Simulation summary

Al3MnPd4 [No. 166] by r2SCAN => net magnetization 0.55 μ_B/atom
Na2LiBiMg2O6 [C2/m] by r2SCAN => n-type DOS effective mass 0.54 m₀, conduction band effective density of states Nc at room temperature 9.9e+18 cm⁻³, energy separation between the two lowest conduction bands 4.39 eV, effective mass of holes 4.6 m₀, hole DOS effective mass 9.1 m₀, NV (300 K) 6.9e+20 cm⁻³